DFT-PBEsol predicts that BaAl2SnO6 in P4/mmm, tetragonal has a volume of 10.7 Å³/atom.